r2SCAN gives Ti substituting for Si at the coincidence interface of tetragonal WSi2(110) with N-terminated TiN(111) (one solute atom per 0.71 nm², matched at 4:9 surface cells, rotated by 0.2°, TiN strained by 1.2% and 0.4%) (remark: this method missed its lab check; an idealized interface, with no sites tried inside the TiN; the fracture surfaces are metastable) a free-surface minus interface segregation energy per solute atom (Rice-Wang, negative = embrittling), with the solute on the TiN fracture surface of -0.33 eV and a change in ideal work of separation per unit area on solute segregation, solute remaining on the TiN surface of -0.07 J/m².

RPBE gives Zr at the Σ27 (115)[1-10] symmetric tilt grain boundary in fcc Cu (one solute atom per 1.00 nm²) (remark: only its sign in r2SCAN was checked against measurements) a Rice-Wang ΔW_sep per solute, most favorable free-surface site on either side of the fracture (< 0 embrittling) of 0.43 eV.

PBEsol gives Cr at a Σ = 13 (431)[-111] symmetric tilt GB in body-centred cubic Mo (area per solute atom of 1.01 nm²) (remark: only its sign in r2SCAN was checked against measurements) a Rice-Wang ΔW_sep per solute, most favorable free-surface site on either side of the fracture (< 0 embrittling) of 0.60 eV.

r2SCAN gives Bi at the coincidence interface of Cu(111) with N-terminated wurtzite AlN(000-1) (one solute atom per 0.72 nm², matched at 13:9 surface cells, rotated by 13.9°, AlN strained by -2.2% and -2.2%) (remark: this method missed its lab check; an idealized interface, with no sites tried inside the AlN; the cell's two interfaces act on each other across the thin layer; may depend strongly on the coverage; the fracture surfaces are metastable; the conductor would break within itself first; includes a transfer of charge that parted faces wouldn't have) a free-surface minus interface segregation energy per solute atom (Rice-Wang, negative = embrittling), with the solute on the AlN fracture surface of -3.45 eV and a change in ideal work of separation per unit area on solute segregation, solute remaining on the AlN surface of -0.77 J/m².